* WMoO4 (P-6m2), Ta substituting for W, under +2% of biaxial strain in the (0001) plane, 1 in 4: rev-vdW-DF2 unit-cell parameter a 2.881 angstrom, c lattice constant 9.900 angstrom, average nearest-neighbor distance at the 6-coordinate dopant site 2.079 angstrom, relative variation of the volume per atom -0.231 %
* HfCa$_{2}$O$_{4}$ (Pbam), Bi$_{Hf}$, substitution level 1/4: DFT (r2SCAN) unit-cell parameter a 5.743 angstrom, lattice parameter b 9.872 angstrom, c lattice constant 3.307 angstrom, average nearest-neighbor distance at the 6-coordinate dopant site 2.243 angstrom, relative variation of the volume per atom 2.200 %
* Be2Hf (P6/mmm), Ti substituting for Hf, 1 in 12: DFT (r2SCAN) unit-cell parameter a 3.777 angstrom, c lattice constant 3.141 angstrom, average nearest-neighbor distance at the 12-coordinate dopant site 2.637 angstrom, relative variation of the volume per atom -0.997 %
* Ti6IrPd (Pm-3), Co substituting for Ir, 1 in 4: DFT (r2SCAN) unit-cell parameter a 5.007 angstrom, average nearest-neighbor distance at the 12-coordinate dopant site 2.770 angstrom, relative variation of the volume per atom -0.648 %
* GaZn$_{8}$Ag$_{4}$ (Pmm2), Cd$_{Ag}$ (site 3 of 4), with 6.25% cadmium: DFT (r2SCAN) unit-cell parameter a 2.799 angstrom, lattice parameter b 4.358 angstrom, c lattice constant 16.92 angstrom, average nearest-neighbor distance at the 12-coordinate dopant site 2.796 angstrom, relative variation of the volume per atom 0.571 %
* MAX-phase GaTi$_{2}$C, Cu$_{Ga}$, with 25% copper: DFT (r2SCAN) unit-cell parameter a 3.055 angstrom, c lattice constant 13.29 angstrom, average nearest-neighbor distance at the 12-coordinate dopant site 2.891 angstrom, relative variation of the volume per atom -1.275 %
* Al$_{4}$MoTi (I-4m2): DFT (r2SCAN) unit-cell parameter a 3.899 angstrom, c lattice constant 24.12 angstrom
* ordered Hf$_{0.25}$Zr$_{0.5}$Ti$_{0.25}$O$_{2}$ (C222): hybrid DFT (HSE06) unit-cell parameter a 5.554 angstrom, lattice parameter b 10.41 angstrom, c lattice constant 5.561 angstrom, crystallographic density D$_{x}$ 5.546 g/cm³, mean nearest-neighbour (NN) spacing 2.005 angstrom, average distance between O and its 3 nearest neighbours 2.053 angstrom
* Zn$_{2}$HgCd$_{3}$Te$_{6}$ (P1), Br$_{Te}$ (site 6 of 6), substitution level 1/18: DFT (r2SCAN) unit-cell parameter a 4.506 angstrom, lattice parameter b 9.120 angstrom, c lattice constant 10.20 angstrom, average nearest-neighbor distance at the 4-coordinate dopant site 2.997 angstrom, relative variation of the volume per atom 0.806 %
* HgCuAgGeSe$_{4}$ (I-4): DFT (r2SCAN) unit-cell parameter a 5.925 angstrom, c lattice constant 11.31 angstrom
* NiFe$_{2}$As (I4/mmm), Sn$_{As}$, substitution level 1/9: DFT (r2SCAN) unit-cell parameter a 3.542 angstrom, c lattice constant 7.849 angstrom, average nearest-neighbor distance at the 12-coordinate dopant site 2.648 angstrom, relative variation of the volume per atom 1.178 %
* sodium acid fluoride (Pnnm): hybrid DFT (HSE06) unit-cell parameter a 4.728 angstrom, lattice parameter b 5.565 angstrom, c lattice constant 3.431 angstrom, crystallographic density D$_{x}$ 2.281 g/cm³, mean nearest-neighbour (NN) spacing 1.432 angstrom, shortest interatomic distance d$_{min}$ 1.134 angstrom; vs measured: NaHF2 (R-3m): density 2.14 g/cm³
* ZrPtSe2Te2 (P-3m1): r2SCAN+rVV10 unit-cell parameter a 3.890 angstrom, c lattice constant 12.06 angstrom
* Ag$_{3}$SiTe$_{4}$ (Pmn2$_{1}$): DFT (r2SCAN) unit-cell parameter a 8.597 angstrom, lattice parameter b 7.669 angstrom, c lattice constant 7.384 angstrom, crystallographic density D$_{x}$ 5.881 g/cm³, mean nearest-neighbour (NN) spacing 2.618 angstrom, shortest interatomic distance d$_{min}$ 2.531 angstrom
* Zr3Ti2Sb3 (P63/mcm), Nb substituting for Ti, 1 in 8: DFT (r2SCAN) unit-cell parameter a 8.297 angstrom, c lattice constant 5.588 angstrom, average nearest-neighbor distance at the 8-coordinate dopant site 2.895 angstrom, relative variation of the volume per atom 0.272 %
* Ti$_{2}$Zr$_{5}$N$_{7}$ (I4/mmm): DFT (r2SCAN) unit-cell parameter a 3.190 angstrom, c lattice constant 31.46 angstrom